{"formula": "pyridine adsorbed on GaN(10-10), with one F on each top Ga and one H on each top N", "case": "associative (non-dissociative) adsorption at 1.01 nm⁻²", "xc": "r2SCAN+rVV10 in VASP", "remark": "not checked against measurements", "adsorption energy (negative if bound) [eV]": -0.77}
{"formula": "HNMe2 adsorbed on fluorinated hexagonal La2O3(0001), with 15.0 F per nm²", "case": "associative (non-dissociative) adsorption at 0.83 nm⁻²", "xc": "r2SCAN+rVV10", "remark": "not checked against measurements; one of several forms of this termination; the surface is metastable, as it has a lower form", "adsorption energy (negative if bound) [eV]": -1.15}
{"formula": "N2O on hydroxylated monoclinic HfO2(001) with 7.6 bridging OH per nm²", "case": "associative (non-dissociative) adsorption at 0.95 nm⁻²", "xc": "ωB97M-V//r2SCAN+rVV10", "remark": "not checked against measurements", "adsorption energy (negative if bound) [eV]": -0.45}
{"formula": "atomic I adsorbed on Si-terminated IrSi(011) (axes b < a < c) precovered with 2.5 CH2CHCH2 per nm²", "case": "1.57 nm² cell", "xc": "RPBE//rev-vdW-DF2", "remark": "the same calculation in rev-vdW-DF2 missed its lab check on clean surfaces", "adsorption energy (negative if bound) [eV]": -1.60, "change in adsorption energy from the clean surface (positive if weaker) [eV]": 0.54}
{"formula": "Ni(iPr-amd)2 adsorbed on Ni/Si-terminated NiSi(111) precovered with 3.9 Cl per nm²", "case": "1.54 nm² cell, iPr-amd: N,N'-diisopropylacetamidinate", "xc": "r2SCAN+rVV10//rev-vdW-DF2", "remark": "the same calculation in rev-vdW-DF2 missed its lab check on clean surfaces; the surface itself rearranges; the layer rearranges into a higher form than its reference, and a lower one may exist; an adsorbed state may be short-lived; the search may have missed a lower arrangement of the layer", "adsorption energy (negative if bound) [eV]": -2.56}
{"formula": "NH3 adsorbed on Ir(111) precovered with 1.9 hfac per nm²", "case": "1.61 nm² cell, hfac: hexafluoroacetylacetonate", "xc": "RPBE//rev-vdW-DF2", "remark": "the same calculation in rev-vdW-DF2 missed its lab check on clean surfaces", "adsorption energy (negative if bound) [eV]": -0.75}
{"formula": "Ni(iPr-amd)2 adsorbed on Al/Ni-terminated NiAl(110) precovered with 21.9 Ni per nm²", "case": "1.64 nm² cell, iPr-amd: N,N'-diisopropylacetamidinate", "xc": "rev-vdW-DF2", "remark": "this method missed its lab check on clean surfaces", "adsorption energy (negative if bound) [eV]": -4.58}
{"formula": "SiH4/Mo(110) with 2.3 acac nm⁻² preadsorbed", "case": "1.75 nm² cell, acac: acetylacetonate", "xc": "RPBE//rev-vdW-DF2", "remark": "the same calculation in rev-vdW-DF2 missed its lab check on clean surfaces; an adsorbed state may be short-lived; it may split as it lands; the layer has a lower arrangement that the search missed", "adsorption energy (negative if bound) [eV]": -1.27}
{"formula": "SiH3CH3 on the CH3-modified NbSi2(10-12) slab (silicon termination, initial CH3 surface density 7.8 per nm²)", "case": "supercell area of 1.53 nm²", "xc": "rev-vdW-DF2", "remark": "this method missed its lab check on clean surfaces; the surface itself rearranges; may include a further rebuilding of the surface", "adsorption energy (negative if bound) [eV]": -0.25}
{"formula": "atomic N adsorbed on fluorinated wurtzite ZnO(0001), with 5.6 bridging F per nm²", "case": "coverage 0.92 per nm²", "xc": "rev-vdW-DF2//r2SCAN+rVV10", "remark": "not checked against measurements; the slab has an unscreened polarization field; a bond of the surface opens", "adsorption energy (negative if bound) [eV]": -2.00, "adsorption energy (against half a free N2 molecule) [eV]": 3.16}
{"formula": "Ru(acac)2(CO)2 adsorbed on Ru(0001) precovered with 7.5 O per nm²", "case": "1.59 nm² cell, acac: acetylacetonate", "xc": "RPBE//rev-vdW-DF2", "remark": "the same calculation in rev-vdW-DF2 missed its lab check on clean surfaces", "adsorption energy (negative if bound) [eV]": 1.73, "change in adsorption energy from the clean surface (positive if weaker) [eV]": 1.20}
{"formula": "Si(OEt)4 adsorbed on bare GaAs(110)", "case": "associative (non-dissociative) adsorption at 0.74 nm⁻²", "xc": "r2SCAN+rVV10", "remark": "this method missed its lab check", "adsorption energy (negative if bound) [eV]": -1.32}